At the r2SCAN meta-GGA level, the chromium gallium carbide Cr2GaC (space group R3m) shows a lowest zone-center optical phonon frequency (negative if imaginary) of 125.9 cm⁻¹. At the DFT (PBEsol) level, Zr2Ta2C3Si (space group Imm2) shows a lowest zone-center optical phonon frequency (negative if imaginary) of 83.70 cm⁻¹.